Computed values

TaZrO₄ in I4₁md / SCAN (remark: doubtful: it includes the strain energy of another functional's geometry) / ΔHf -3.24 eV atom⁻¹
Ge₃Sn₃N₈ in P6̄ / PBEsol / ΔHf 0.07 eV atom⁻¹
cubic SrCl₂ / SCAN (remark: doubtful: it includes the strain energy of another functional's geometry) / ΔHf -2.85 eV atom⁻¹; vs experimental value: formation enthalpy -828.9 kJ/mol (cubic, 298 K)
Nb₃TaO₁₀ in Pm / SevenNet-0+D3(BJ) (machine-learned potential) (remark: doubtful: it relaxed to a cell whose proportions differ from the given one's by over 8%) / ΔHf -2.53 eV atom⁻¹
Ba3SrMg2P3Cl3 in Cm / PBEsol / ΔHf -1.36 eV atom⁻¹
AlSc₄InYN₇ in Imm2 / PBE / ΔHf -1.35 eV atom⁻¹
In₂AlGa₃N₆ in P31m / PBEsol+D3 / ΔHf -0.72 eV atom⁻¹
SnSiC2 in Cm / r²SCAN / ΔHf 0.21 eV atom⁻¹
NaCl-type MgSe / LDA / ΔHf -1.30 eV atom⁻¹; vs experimental value: formation enthalpy -272 kJ/mol (NaCl type (B1), 298 K)
TiSiGe in Fdd2 / r²SCAN (remark: doubtful: it includes the strain energy of another functional's geometry) / ΔHf -0.44 eV atom⁻¹
Al₈Cd₂PtNi in P2/m / WC / ΔHf -0.23 eV atom⁻¹
Sn₂Ni₃Sb₂ in C2/m / vdW-DF-cx (remark: doubtful: it includes the strain energy of another functional's geometry) / ΔHf -0.10 eV atom⁻¹
IrRu₂MoO₈ in Pm / PBEsol (remark: doubtful: the cell isn't fully relaxed) / ΔHf -1.29 eV atom⁻¹
low quartz (SiO₂) / PBEsol (remark: doubtful: it includes the strain energy of another functional's geometry) / ΔHf -2.77 eV atom⁻¹; vs experimental value: formation enthalpy -910.86 kJ/mol (low quartz, 298.15 K, fluorine combustion calorimetry)
SnCa in Cmcm / PBEsol / ΔHf -0.71 eV atom⁻¹; vs experimental value: formation enthalpy -38 kcal/mol (298 K)
Nb₃As in Pm3̄n / PBEsol / ΔHf -0.42 eV atom⁻¹
Ge₃Si₃N₈ in Cc / SevenNet-0 (machine-learned potential) / ΔHf -0.63 eV atom⁻¹
ScLa₃O₆ in R3 / PW91 (remark: doubtful: it includes the strain energy of another functional's geometry) / ΔHf -3.50 eV atom⁻¹
SnSSe in C2/m, 2D sheet, 1 layer / MACE-MPA-0+D3(BJ) (machine-learned potential) / ΔHf -0.39 eV atom⁻¹
TlNiFeTeS in C222₁ / RPBE (remark: not the ground state; doubtful: it includes the strain energy of another functional's geometry) / ΔHf -0.14 eV atom⁻¹
MoTaSe₄ in Cm, 2D sheet, 1 layer / PBE+D3(BJ) / ΔHf -0.61 eV atom⁻¹
AlY₂N₃ in R3 / PBE (remark: doubtful: it includes the strain energy of another functional's geometry) / ΔHf -1.33 eV atom⁻¹
3R-MoSSe, 2D sheet, 1 layer / MACE-MPA-0+D3(BJ) (machine-learned potential) / ΔHf -0.74 eV atom⁻¹
ZnHg₃Cd₂Te₆ in Cm / r²SCAN (remark: doubtful: it includes the strain energy of another functional's geometry) / ΔHf -0.35 eV atom⁻¹
ScIn5Y2N8 in Pm / PET-OMat-S (machine-learned potential) / ΔHf -0.52 eV atom⁻¹
FeMnAs in P6̄2m / PBE+rVV10L (remark: doubtful: it includes the strain energy of another functional's geometry) / ΔHf -0.22 eV atom⁻¹
AlGa₄P₄Sb in Cm / RPBE (remark: doubtful: it includes the strain energy of another functional's geometry) / ΔHf -0.34 eV atom⁻¹
WMoTi₂Si₈ in C222 / PBEsol / ΔHf -0.57 eV atom⁻¹
wurtzite CdS in P63mc / PBE / ΔHf -0.65 eV atom⁻¹; vs experimental value: formation enthalpy -161.9 kJ/mol (greenockite, 298.15 K)
ThSc3As4 in Pm-3m / PET-MAD-S 1.6 (machine-learned potential) / ΔHf -1.51 eV atom⁻¹
TaNbC in P3m1 / PBEsol / ΔHf -0.61 eV atom⁻¹
TiHfWNbO₈ in Pm / PBE (remark: doubtful: it includes the strain energy of another functional's geometry) / ΔHf -2.65 eV atom⁻¹